1. tetragonal Zr₃TiV₄Ge₄ (space group I4mm, #107): DFT (PBEsol) computed band gap 0.00 eV
2. CaSnS2 (space group P4/mmm): DFT-LDA shear modulus (Hill average) 35.96 GPa, Young's modulus (Hill average) 91.49 GPa, Poisson's ratio (Hill average) 0.272, longitudinal speed of sound in a polycrystal 5.308 km/s, transverse speed of sound in a polycrystal 2.970 km/s, elastic Debye temperature 347.6 K
3. monoclinic Ni₄NbWAl₆ (space group C2/m, #12), on the lattice of Ti4NbWAl6: r2SCAN meta-GGA mean distance to the nearest neighbour 2.749 Å, mean distance from the Ni site to its 12 nearest neighbours 2.814 Å
4. tetragonal ScZrTi₂P₂ (space group I4mm, #107): PET-OMat-S (machine-learned potential) (remark: without LO-TO splitting) highest zone-center phonon 351 cm⁻¹